Simulation summary

orthorhombic FeCoP2 (Pmn21, orthorhombic) | r2SCAN | CIELAB lightness L*: 75 | CIE 1976 a* coordinate: -1 | b* value: 8 | chroma C*: 8